First-principles data

1. InScBa3N4 in C2/c, monoclinic: DFT (r2SCAN) E_f -0.9 eV atom⁻¹
2. FeScSb2O6 in P21/c: r²SCAN+U+rVV10 E_f -2.1 eV atom⁻¹
3. CoFe3Sc2 in P63/mmc, hexagonal: DFT (r2SCAN) E_f -0.2 eV atom⁻¹
4. FeRh3Bi12 in R-3: r²SCAN+rVV10 E_f -0.1 eV atom⁻¹
5. GaZnYO4 in Pnma, orthorhombic: DFT (r2SCAN) E_f -2.6 eV atom⁻¹
6. Cu3Sn in Cmcm: DFT (r2SCAN) E_f 0.0 eV atom⁻¹; vs experiment: Cu3Sn (phase not stated): formation enthalpy -30.1 kJ/mol
7. ReWB2 in I41md, tetragonal: DFT (r2SCAN) E_f -0.2 eV atom⁻¹
8. BiPbCs in Pnma, orthorhombic: DFT (r2SCAN) E_f -0.4 eV atom⁻¹